(2×1)-reconstructed Si(100) surface with one H per dimer atom, to which 2.5 HCl per nm² are then added, recoil ejection of Cl from the surface, kick along the outward normal to the Cl atom, which has 1 Cl-Si bond to the surface and is outermost, 1.18 nm² cell at 0 K, one trajectory after a recoil of 4.792 eV
functional: r2SCAN molecular dynamics
outward normal displacement of Cl at t = 10.2 fs: 0.51 Å
outward normal displacement of Cl at t = 22.09 fs: 1.04 Å
outward normal displacement of Cl at t = 35.26 fs: 1.51 Å
outward normal displacement of Cl at t = 57.26 fs: 2.03 Å
outward normal displacement of Cl at t = 118.86 fs: 2.52 Å
outward normal displacement of Cl at t = 190.52 fs: 3.02 Å